Ge_As at the B core of the 90° Shockley partial dislocation in cubic boron arsenide (space group #216) (Burgers vector 1/6⟨112⟩, line along ⟨110⟩, glide plane (111), core structure: glide set, with the double-period reconstruction, one defect per 13.5 Å of line) was studied in DFT (r2SCAN), where its distance from Ge to its nearest atom (in the bulk, charge -1) equals 2.07 Å and its Löwdin charge of Ge (in the bulk, charge -1) equals 0.41 e.